Calculated properties

With vdW-DF2, we obtain for LaMg2Ag4 in I4/mmm a ΔEf of -0.3 eV per atom.
Calculations on orthorhombic LiBiTi2O6 in Pmm2, orthorhombic with PBEsol yield a ΔEf of -2.5 eV per atom.
With LDA, we obtain for cubic LiHfPtTl in F-43m, cubic an effective mass of electrons of 1.39 m₀.
Calculations on tetragonal lithium thiogallate in I-42d, tetragonal with HSE06 yield an effective mass of electrons of 0.35 m₀.
Calculations on Ta4NiCo in I422 (+1.5% uniaxial strain along [001], other dimensions held) with SevenNet-l3i5 (machine-learned potential) yield a minimum optical phonon frequency ω_min at the Γ point (imaginary modes negative) of 71.04 1/cm.
With vdW-DF-C09, we obtain for rhombohedral Hg2Zn3SSe4 in R3m, rhombohedral (+3.6% biaxial strain in the (11-20) plane, other dimensions held) a calculated bandgap energy of 0.0 eV.
Calculations on tetragonal Ca2Mg3La in P4/mmm, tetragonal with HSE06 yield a mean density of states in a window of roughly ±0.2 eV centred on EF of 0.790 states/eV per atom.
With rev-vdW-DF2, we obtain for orthorhombic TaWMo2C4 in Pmm2, orthorhombic an average volume per atom of 11 A^3/atom.